First-principles data

r²SCAN+rVV10 run on Ti(NMe2)4 adsorbed on bare Ir(111), molecularly adsorbed at 0.98 per nm² finished: shortest interfacial Ti-Ir bond, adsorbate Ti to substrate Ir = 2.74 Å, shortest interfacial N-Ir bond, adsorbate N to substrate Ir = 2.15 Å, largest change in Ti-N bond length on adsorption = 0.134 Å, largest change in C-N bond length on adsorption = 0.029 Å, largest change in C-H bond length on adsorption = -0.015 Å